monolayer penta-PdSe2 (free-standing) containing Si_Se
functional: HSE
remark: a hybrid suits the metal reservoir poorly; not checked against measurements
formation energy when neutral (from diamond-structure Si and solid Se): 0.68 eV

TiC (No. 225), Na at the Ti position, element-rich limits at μi = μi(pure element) or where a vacancy formation energy reaches zero, other compounds neglected
functional: optB86b-vdW on r2SCAN geometries
remark: not checked against measurements
solution energy (Ti-rich, Na from bulk Na): 6.65 eV
solution energy (C-rich, Na from bulk Na): 5.79 eV

gas-phase dissociative ionization e⁻ + BMe2(hfac) → BMe2 + hfac⁺ (rearranged) + 2 e⁻, hfac: hexafluoroacetylacetonato
functional: r2SCAN-D4//ωB97X-D3(BJ)
remark: not checked against measurements
thermochemical threshold energy at 0 K: 15.48 eV

(101) surface of α-cristobalite SiO2 with 4.9 Q³ silanols/nm², band of the O-H stretch of weakly hydrogen-bonded OH bonded to Si (one mode per cell) at the reacting site before the step O-Ru(EtCp)* + N2H4 → O-Ru(NHNH2)* + EtCpH (earlier: Ru(EtCp)(dmpd) binds at O-H and loses dmpd as Hdmpd; dmpd = 2,4-dimethylpentadienyl), 1.6 nm² surface cell
functional: GGA-PBEsol
remark: not checked against measurements; another conformer than in r2SCAN+rVV10; rough, from few k-points
infrared intensity (per cell, summed over both in-plane directions): 520 km/mol

a-InGaZnO (In:Ga:Zn = 2:3:1), Ga atom (bonded to 4 O; 2.90 Å from the defect) at an O vacancy with one H 2.9 Å away (charge -1; as H on metal; the missing O was bonded to 1 In and 2 Ga; the metals nearest to the vacant site are Ga at 1.4 Å, Ga at 1.6 Å, In at 2.2 Å, Ga at 2.8 Å and Ga at 3.5 Å)
functional: r²SCAN
remark: not checked against measurements; a learned potential made the glass; metals trap two of the electrons, and in HSE06 such forms are almost never as stable as charge +1; without the cell's charged background, about 0.2 eV higher per unit of positive charge; with the core hole its sign may differ
initial-state Ga 1s binding-energy shift (relative to its element's mean in the defect-free film): -0.12 eV
initial-state Ga 1s binding-energy shift (relative to the same atom without the defect): -0.41 eV

MgO (Fm-3m), Rh on Mg's site, net spin 1 μB at charge +2 and 0 μB at charge +1
functional: r2SCAN + one-dimensional multiphonon theory with HSE06 coupling
remark: the carrier changes its orbital on the way; from an extrapolated curve; other routes probably dominate; such values missed their lab check badly, and real capture can be far faster
direct multiphonon capture cross-section at 300 K (hole capture at charge +1): 2.4e-24 cm²

Ge(111), with one H on each top Ge atom, etch step (*Ge)2GeCl2 + HCl(g) → (*Ge)GeCl3 + *GeH (HCl breaking the Ge-Ge back bond; once the site has reacted with 1 HCl), 1.25 nm² cell
functional: r2SCAN+rVV10
remark: its k-points omit Γ, so the gap may be too wide
highest occupied level of the slab (before the step, relative to vacuum): -5.22 eV
lowest unoccupied level of the slab (before the step, relative to vacuum): -3.70 eV

reaction of adsorbed Al(CH3)3 with adsorbed ZrBr4 to adsorbed Al(CH3)3Br and adsorbed ZrBr3 on Al-terminated D0₂₃-ZrAl3(110)
functional: optB88-vdW//rev-vdW-DF2
remark: the same calculation in rev-vdW-DF2 missed its lab check; close to its periodic image, so may depend on the cell's size
activation barrier from the separately adsorbed reactants: 1.48 eV

clean Ru(0001), surface Ru atom (bonded to 9 Ru, and to W of the adsorbate; 0.1 Å below the adsorbate-free surface's top heavy atom) beside intact adsorbed W(NtBu)2(NMe2)2, coverage = 0.63/nm2
functional: r2SCAN ΔSCF on r2SCAN+rVV10 geometries
remark: its lab check passed, but had no case like this; partly dissociated, with a bond stretched by over 18%; at best metastable, as a reacted form is lower
core-level Ru 3d5/2 binding energy (from the Fermi level, calibrated to one measured line): 279.76 eV
core-level Ru 3d5/2 binding-energy shift (relative to the substrate's own line): -0.23 eV
initial-state part of the Ru 3d5/2 shift (relative to the substrate's own line): -0.34 eV
final-state (screening) part of the Ru 3d5/2 shift (relative to the substrate's own line): 0.11 eV

amorphous Ga-Zn oxide (Ga:Zn = 1:2), Ga atom (bonded to 4 O; 3.55 Å from the defect) at an O vacancy holding two H (charge +2; as one H on metal and a hydroxyl; the missing O was bonded to 1 Ga and 3 Zn; nearest metals Zn at 1.7 Å, Zn at 2.0 Å, Zn at 2.9 Å, Ga at 3.0 Å and Zn at 3.1 Å)
functional: LAK on r2SCAN geometries
remark: such values missed their lab check; a learned potential made the glass; includes a lasting rearrangement of the glass; the sign means little, as η is near 1
quadrupole coupling C_Q of ⁷¹Ga: 8.5 MHz

bare Al(111), ordered monolayer of the thiol C4H10S (R-SH → RS* + ½ H2, R = butyl), 4.15 molecules per nm², 2 per cell
functional: rev-vdW-DF2
remark: not checked against measurements; a thicker slab binds a little more weakly
reaction energy per molecule (from the uncoated surface and the gas, negative if favourable): -1.48 eV
reaction energy per area (from the uncoated surface and the gas, negative if favourable): -6.1 eV/nm²

NiAl(110)/w-ZnO(0001)/NiAl(110) heterostructure under short-circuit boundary conditions, 8-cation-layer film, NiAl electrodes (CsCl structure) strained to the film's lattice, monodomain, sharp interfaces
functional: r2SCAN+rVV10
remark: not checked against measurements
lower principal strain of the electrode to fit the film (positive if tensile): -2.2 %
higher principal strain of the electrode to fit the film (positive if tensile): -0.1 %

silicon dangling bond with C_2O back-bonds near the interface of a SiO2 layer on 3C-SiC(001), 0.8 Å into the 3C-SiC from interface 1, total charge 0, reaction: Si• + H2 → Si-H + H
functional: LC-ωPBE + transition-state theory with a kT/h prefactor
remark: one path at one site in one model; may include a change elsewhere in the stack; the reactants have a lower arrangement; the same calculation in HSE06 missed its lab check
log10 of the zero-point-corrected forward rate per second (at 125 °C): 6.0
log10 of the zero-point-corrected forward rate per second (at 400 °C): 9.1

alpha-Al2O3 (No. 167), La–vacancy complex (La(Al)–V(O)), charge +1, spin 1/2, about C1 symmetry, nucleus: Al with 5 O at 1.81 to 1.96 Å, with the most spin
functional: PBEsol on HSE06 geometries
remark: the isotropic part lacks core polarization
isotropic ²⁷Al hyperfine coupling a: 250 MHz
axial ²⁷Al hyperfine coupling b (A∥ = a + 2b): 17.6 MHz

AlOs (No. 221), free-standing (100) nanofilm (thickness 0.45 nm), 3-layer slab, Al-terminated on both sides
functional: r²SCAN
remark: the relaxation wasn't fully converged; magnetic here, unlike the bulk, perhaps spuriously
density of states at the Fermi level: 0.398 states/(eV atom)

a-InGaZnO (In:Ga:Zn = 1:3:2), O atom (bonded to 1 Ga and 3 Zn; to 2 Ga and 1 Zn without the defect; 3.41 Å from the defect) at interstitial H (charge +1; as a hydroxyl; nearest metals Ga at 2.3 Å, Zn at 2.4 Å, Zn at 2.4 Å, Ga at 2.7 Å and Zn at 2.7 Å)
functional: r²SCAN
remark: not checked against measurements; a learned potential made the glass; without the cell's charged background, about 0.2 eV higher per unit of positive charge; with the core hole its sign may differ
initial-state O 1s binding-energy shift (relative to its element's mean in the defect-free film): -0.14 eV
initial-state O 1s binding-energy shift (relative to the same atom without the defect): -0.14 eV

bare m-ZrO2(-111) surface, ordered monolayer of the carboxylic acid C13H23F3O2 (R-COOH → RCOO* + H*, R = 12,12,12-trifluorododecyl, H* on a surface anion), packing density 4.51 molecules/nm², 2 per supercell
functional: rev-vdW-DF2
number of gauche bonds in the tails: 0 per cell
mean number of bonds to the surface: 1.5 per molecule
mean bond length from the molecule's O to the surface's Zr: 2.18 Å

HfZrO4 (Pc), Sc on Hf's site next to a vacancy of O, polar orthorhombic phase, Hf and Zr in alternate (001) planes, charge 0, spin 1/2, on the O site with 2 Hf and 1 Zr at a mean 2.11 Å, about C1 symmetry, nucleus: O with 2 Hf at 2.09 to 2.34 Å and 2 Zr at 2.18 to 2.22 Å, 2.22 Å from the atom with the most spin
functional: HSE
isotropic ¹⁷O hyperfine coupling a: -12.0 MHz
axial ¹⁷O hyperfine coupling b (A∥ = a + 2b): -3.98 MHz
net spin on the atom (in its Voronoi cell): 0.067 electrons
net s spin on the atom (in its PAW sphere): 0.001 electrons
net p spin on the atom (in its PAW sphere): 0.015 electrons

polar Pca2₁ HfO2 containing La on 6.25% of cation sites together with compensating O-site vacancies on 1.56% of O sites, ε = -1% (biaxial), (001) film, Hf30La2O63 SQS supercell, uniform P reversal along the tetragonal-mediated path
functional: r2SCAN+rVV10
remark: this method missed its lab check; the tetragonal structure is distorted; real films switch at far lower fields
intrinsic coercive field from the path's steepest slope (forward): 20.8 MV/cm
intrinsic coercive field from the path's steepest slope (backward): 8.9 MV/cm

β-Si3N4 (No. 176), C–C complex (C(Si)–C(Si)), total magnetic moment 0 μB for q = -2 and 1 μB for q = -3, metastable configuration at q = -2
functional: DD-r2SCAN
remark: it has rearranged away from the named sites; one charge is never the lowest (negative U)
mass-weighted displacement ΔQ between the charge states (-2/-3): 3.78 amu^½ Å
largest displacement of an atom between the charge states (-2/-3): 0.79 Å

tetragonal rutile SnO2, N–Zn complex (N(O)–Zn(Sn)), charge -2, spin 1/2, about C2v symmetry, nucleus: Zn with 1 N at 2.06 Å and 5 O at 2.06 to 2.14 Å, part of the defect, 2.06 Å from the atom with the most spin
functional: DD-PBE0 on HSE06 geometries
remark: the isotropic part lacks core polarization
isotropic ⁶⁷Zn hyperfine coupling a: -18.7 MHz
axial ⁶⁷Zn hyperfine coupling b (A∥ = a + 2b): -0.74 MHz

fluorinated monoclinic HfO2(-111), with 18.3 F per nm², recoil ejection of O from the surface, kick 50° from the outward normal at a random open azimuth to the O atom, which has 3 O-Hf bonds to the surface and lies 1.84 Å below the highest atom, 1.31 nm² cell at 0 K, one trajectory after a recoil of 14.48 eV
functional: r2SCAN molecular dynamics
gain in potential energy (at 6.29 fs): 2.21 eV
gain in potential energy (at 12.75 fs): 6.63 eV
gain in potential energy (at 20.53 fs): 9.26 eV
gain in potential energy (at 30.8 fs): 10.24 eV
gain in potential energy (at 41.67 fs): 11.37 eV
gain in potential energy (at 54.49 fs): 11.71 eV

clean Mo(110), band of the torsion of CH3 bonded to three Mo (one mode per cell) at the reacting site after the step OMe* → O* + CH3* (earlier: OMe is adsorbed alone), 1.1 nm² surface cell
functional: GGA-PBEsol
remark: not checked against measurements; the product may have lower forms
infrared intensity (per cell, field normal to the surface): 0.0 km/mol

the gas-phase insertion SiH2I2 + SiHCl → SiH2ISiHClI
functional: PW6B95-D3(BJ)//ωB97X-D3(BJ)
remark: the same calculation in ωB97M-V missed its lab check on activation energies
activation enthalpy at 298 K (from separated reactants, singlet path): -30.8 kJ/mol

monoclinic Ga2O3, Mg–Si complex (Mg(Ga)–Si(Ga)), charge +1, spin 1/2, on the Ga site with 4 O at a mean 1.84 Å and the Ga site with 6 O at a mean 2.00 Å, about C1 symmetry, nucleus: Ga with 4 O at 1.83 to 1.87 Å, 4.36 Å from the atom with the most spin
functional: PBEsol on HSE06 geometries
remark: the sign means little, as η is near 1
quadrupole coupling eQVzz/h of ⁶⁹Ga: 16.9 MHz

AlAs (F-43m) with Be on 1.56% of the Al sites (3.4×10²⁰ cm⁻³), periodic array of neutral dopants, at the undoped r2SCAN lattice, no spin-orbit coupling
functional: LAK on r2SCAN geometries
remark: not checked against measurements
number of free holes per dopant: 1

O-site C with added H close to the a-Al2O3/a-InGaZnO4 interface, 6.9 Å into the a-InGaZnO4 from interface 1
functional: HISS
remark: one site in one model; includes a wider rearrangement of the stack; an unsure charge correction; not checked against measurements
binding energy (positive if bound) relative to a free H atom (charge +5 before and after): 3.70 eV

reaction Ru(EtCp)2* → Ru(EtCp)* + (EtCp)* on Al-terminated RuAl(100) precovered with 4.3 C2H5 per nm², supercell area of 1.61 nm²
functional: harmonic transition-state theory on RPBE//rev-vdW-DF2
remark: the saddle has no imaginary mode on a rigid slab; DFT didn't follow the whole path; may be too fast, as any rise to the separated fragments isn't counted
log10 of the reaction probability per collision from the gas (300 °C, if the layer doesn't block it): -45.1

alpha-quartz GeO2, F–vacancy complex (F(O)–V(Ge)), charge state -3
functional: r²SCAN
remark: such values missed their lab check; an unsure alignment
initial-state O 1s binding-energy shift from the perfect crystal (mean over 2 atoms 2.6 Å from the defect's centre): -2.66 eV
initial-state O 1s binding-energy shift from the perfect crystal (one atom 3.0 Å from the defect's centre): -2.55 eV
initial-state Ge 2p binding-energy shift from the perfect crystal (one atom 3.3 Å from the defect's centre): -1.78 eV
initial-state Ge 2p binding-energy shift from the perfect crystal (one atom 3.4 Å from the defect's centre, the lower in value of 2 sorts there): -2.00 eV
initial-state Ge 2p binding-energy shift from the perfect crystal (one atom 3.4 Å from the defect's centre, the higher in value of 2 sorts there): -1.04 eV
initial-state O 1s binding-energy shift from the perfect crystal (one atom 3.7 Å from the defect's centre): -1.19 eV

near-interface Si dangling bond with three O back-bonds at SiO2/Si-strained Si0.75Ge0.25(001), 3.6 Å into the amorphous SiO2 from interface 2, total charge 0, reaction: Si• + H2S → Si-SH + H
functional: HISS
remark: one path at one site in one model; not checked against measurements
forward barrier: 0.21 eV
reverse barrier: 0.20 eV
reaction energy (final less initial state): 0.01 eV

As substituting for Si at the coincidence interface of Si-terminated NiSi2(111) with N-terminated TiN(111), substituting for Si 1.2 Å from the interface plane, one solute atom per 0.88 nm², matched at 7:12 surface cells, rotated by 10.9°, TiN strained by -2.8% and -2.8%
functional: r²SCAN
remark: not checked against measurements; an idealized interface, with no sites tried inside the TiN
segregation energy from a substitutional site in bulk NiSi2 (negative if bound): -0.42 eV

zincblende Si0.5Ge0.5 (No. 216), P–vacancy complex (P(Si)–V(Si)), ordered compound, not a random alloy, M_tot(q = -1) = 2 μB, M_tot(q = -2) = 1 μB
functional: r²SCAN
remark: the same atoms are lower as another defect; the spin is unsure; such energies were too low in their lab check
vertical photoionization energy (electron release from charge -2): 0.28 eV
vertical emission energy if radiative (hole capture at charge -2): 0.49 eV
vertical photoionization energy (hole release from charge -1): 0.74 eV